Computed values

* Ag2GeTeS2 (Imm2), (011) surface: r²SCAN+rVV10 (remark: may be polar) surface energy γ 0.57 J/m2
* Hg₇SrRb₁₆F₃₂ (112) surface (P4/mmm, tetragonal): r²SCAN (remark: perhaps lowered by a distortion) surface energy γ 0.35 J/m2